ZnPt5 [C2/m] was studied in DFT-r2SCAN, where its mean bond length between the Zn site and its 12 nearest neighbours equals 2.736 Å.